formula & system & functional & remark & result \\
\hline
amorphous In-Ga-Zn oxide (In:Ga:Zn = 1:4:1) & Ga atom (bonded to 4 O; 3.57 Å from the defect) at interstitial H (charge +1; as a hydroxyl; nearest metals Ga at 2.3 Å, In at 2.8 Å, Ga at 3.0 Å, Zn at 3.1 Å and Ga at 3.2 Å) & HSE06 on r²SCAN geometries & such values missed their lab check; a learned potential made the glass; includes a lasting rearrangement of the glass & quadrupole coupling C_Q of ⁷¹Ga 17.3 MHz \\
amorphous In-Ga-O with In:Ga = 1:1 & Ga atom (bonded to 4 O; 3.83 Å from the defect) at an O vacancy holding one H (charge +1; as H on metal; the missing O was bonded to 1 In and 2 Ga; nearest metals Ga at 1.9 Å, In at 2.3 Å, Ga at 2.8 Å, In at 3.5 Å and In at 3.6 Å) & r2SCAN meta-GGA & such values missed their lab check; a learned potential made the glass & quadrupole coupling C_Q of ⁷¹Ga 22.4 MHz; field-gradient asymmetry η 0.25 \\
amorphous In-Ga-Zn oxide (In:Ga:Zn = 3:2:1) & Ga atom (bonded to 4 O at 1.83 to 1.91 Å), defect-free, quenched sample 4 & LAK on r²SCAN geometries & such values missed their lab check; a learned potential made the glass & quadrupole coupling C_Q of ⁷¹Ga 25.7 MHz \\
amorphous Ga-Zn-O with Ga:Zn = 2:1 & Ga atom (bonded to 4 O; 3.34 Å from the defect) at an O vacancy (charge 0; the missing O was bonded to 2 Ga and 1 Zn; nearest metals Ga at 1.5 Å, Ga at 1.5 Å, Zn at 2.3 Å, Ga at 2.9 Å and Ga at 3.3 Å) & r2SCAN meta-GGA & such values missed their lab check; a learned potential made the glass & quadrupole coupling C_Q of ⁷¹Ga -13.6 MHz; field-gradient asymmetry η 0.68 \\
amorphous In-Ga-O with In:Ga = 1:5 & Ga atom (bonded to 5 O; 2.33 Å from the defect) at interstitial H (charge -1; as a hydroxyl; nearest metals Ga at 2.3 Å, Ga at 2.8 Å, Ga at 2.8 Å, Ga at 2.8 Å and Ga at 3.2 Å) & HSE06 on r²SCAN geometries & such values missed their lab check; a learned potential made the glass; the structure isn't a minimum in HSE06; metals trap two of the electrons, and in HSE06 such forms are almost never as stable as charge +1 & quadrupole coupling C_Q of ⁷¹Ga -17.0 MHz \\
amorphous Ga-Zn-O with Ga:Zn = 5:1 & Ga atom (bonded to 5 O at 1.86 to 2.11 Å), pristine structure from quench run 5 & LAK on r²SCAN geometries & such values missed their lab check; a learned potential made the glass & quadrupole coupling C_Q of ⁷¹Ga -16.9 MHz \\
In-Ga-Zn oxide (amorphous, 2:3:1 metal atomic ratio) & Ga atom (bonded to 4 O; 2.89 Å from the defect) at interstitial H (charge +1; as a hydroxyl; nearest metals Zn at 2.3 Å, Ga at 2.6 Å, In at 2.6 Å, In at 2.7 Å and Ga at 2.9 Å) & LAK on r²SCAN geometries & such values missed their lab check; a learned potential made the glass; the sign means little, as η is near 1 & quadrupole coupling C_Q of ⁷¹Ga 18.0 MHz \\
amorphous InGaZnO4 & Ga atom (bonded to 4 O; 3.26 Å from the defect) at interstitial H (charge -1; as H on metal; nearest metals In at 1.8 Å, In at 2.2 Å, Zn at 2.4 Å, Ga at 3.1 Å and Ga at 3.3 Å) & r2SCAN meta-GGA & such values missed their lab check; a learned potential made the glass; usually not the lowest form at this charge; includes a lasting rearrangement of the glass & quadrupole coupling C_Q of ⁷¹Ga 16.7 MHz; field-gradient asymmetry η 0.86 \\